Simulation summary

compound, system, method, remark, s-orbital spin population in the atom's PAW sphere [electrons], p-projected spin density integrated over the atomic PAW sphere [electrons], spin-up minus spin-down d occupation in the atom's PAW sphere [electrons]
melt-quenched amorphous InGaZnO4 (quench rate 270 K/ps), "In atom (neighbours O at 2.04, 2.05, 2.11, 2.20 and 2.36 Å; nearest metal Zn at 3.06 Å; 4.36 Å from the defect) at interstitial H (charge 0; as H on metal; nearest metals Zn at 1.8 Å, In at 2.1 Å, In at 2.7 Å, Ga at 3.2 Å and In at 3.5 Å)", r2SCAN, a learned potential made the glass; the structure isn't a minimum in HSE06; this form is never the stable one in HSE06, -0.001, 0.000, 0.001